Calculated properties

According to LDA, CsCrAsPTe7 in P1, No. 1 (remark: doubtful: it includes the strain energy of another functional's geometry) has a mixing enthalpy with respect to C2 CsCrP2Te7 and C2 CsCrAs2Te7 of -0.849 meV atom⁻¹.